First-principles data

reaction 1/2 [IrCl3]2(g) + 3/14 Si3H8(g) → Ir(s) + 9/14 SiHCl3(g) + 15/14 HCl(g)
functional: r2SCAN+rVV10//rev-vdW-DF2
remark: this method missed its lab check, putting depositions too far uphill
electronic contribution to the reaction energy: -3.69 eV
free energy change of the reaction at 200 °C, 1 bar of each gas: -4.26 eV
free energy change of the reaction at 300 °C, 1 bar of each gas: -4.37 eV
free energy change of the reaction at 400 °C, 1 bar of each gas: -4.49 eV

Si(100)-(2×1), with one H on each dimer atom, ordered monolayer of the alkyne C8H6 (Si-H* + R-C≡CH → Si-CH=CHR*, R = phenyl), 3.38 molecules per nm², 2 per cell
functional: rev-vdW-DF2
remark: this kind of calculation missed its lab check
SAM thickness (uncoated surface's top atom to molecules' top atom, H atoms excluded): 6.0 Å

parallel bilayer of boron phosphide on WS2 in AbA Ab stacking, site order bottom to top, uppercase = anion, coherently strained layers
functional: rev-vdW-DF2
remark: not checked against measurements; sensitive to the choice of valence shells
energy relative to AbA Bc stacking: 44.95 meV per unit cell
interlayer spacing d (between the facing atomic planes): 3.608 Å

SiMe2(OMe)2 adsorbed on hydroxylated α-Al2O3(0001), with 15.3 bridging OH per nm², coverage 0.73 per nm², intact
functional: r2SCAN+rVV10 in VASP
remark: not checked against measurements
energy of adsorption, negative when adsorption is favorable: -0.81 eV